Calculated properties

oxygen vacancy with 2 incorporated hydrogen atoms near the interface of amorphous La2O3 on amorphous SiO2, 6.0 Å into the amorphous SiO2 from interface 1 | HSE06 (remark: one site in one model; a metastable level; the passivant doesn't stay bonded at the defect; the defect moves or rebonds away from this site; includes a wider rearrangement of the stack; its rebonding leaves an atom further out short of a bond; an unsure charge correction; this method missed its lab check) | thermodynamic charge-state transition energy (+4/+3) measured from the valence band top of amorphous La2O3: 1.19 eV